First-principles data

Task: estimate the PBE0 result for InSb (indium antimonide).
Answer: calculated energy gap 1.03 eV
When it is measured, the band gap is 0.18 eV (sphalerite, at Γ).

Q: What does LDA give for hexagonal Pt2Ni2GeSi (space group #187) (remark: doubtful: it includes the strain energy of another functional's geometry)?
A: The ΔEf is -0.37 eV atom⁻¹.

Task: estimate the GGA-PBEsol result for trigonal Si2CGe (space group #156) (at 6 gigapascals).
Answer: atomic volume 14.2 Å^3/atom

Q: What does GFN1-xTB (tight binding) give for rutile titanium dioxide?
A: The ΔE relative to P3121 is -118.0 meV per atom.